{"compound": "1T-CrTe2", "space_group": "P-3m1", "method": "RPBE", "density of states N(E) averaged over approximately EF ± 0.2 eV [states/eV per atom]": 0.484, "mean carrier speed at the Fermi energy [10⁵ m/s]": 5.440, "spin polarisation of the electronic states near the Fermi level [%]": 46.13, "maximum local spin moment [μB]": 2.580}
{"compound": "InSbSe3", "space_group": "R3m", "system": "sheet, 1 layer", "method": "r2SCAN+D4", "remark": "doubtful", "IP [eV]": 6.07}
{"compound": "Ti4Ta2HfVSi8", "space_group": "Cmmm", "method": "AM05", "formation energy per atom [eV per atom]": -0.51}
{"compound": "CrMnSe2", "space_group": "P-3m1", "method": "PET-OMat-S (machine-learned potential)", "remark": "not the ground state", "lowest ω_opt(Γ) (< 0 if imaginary) [cm^-1]": 125.8}
{"compound": "Sn3SiGe2C6", "space_group": "Cm", "system": "(010) surface, 15.3 Å film", "method": "HSE06@PBE", "IP [eV]": 5.49}
{"compound": "VIr3", "space_group": "I4/mmm", "system": "(100) surface, 3.8 Å film", "method": "PBEsol", "remark": "doubtful", "density of states N(E) averaged over approximately EF ± 0.2 eV [states/eV per atom]": 1.132}
{"compound": "tetragonal erbium tantalate", "space_group": "I-4m2", "method": "SevenNet-l3i5 (machine-learned potential)", "lowest ω_opt(Γ) (< 0 if imaginary) [cm^-1]": 21.70}
{"compound": "HfSnO4", "space_group": "P21/c", "method": "PBE0@PBE", "theoretical electronic band gap [eV]": 4.85}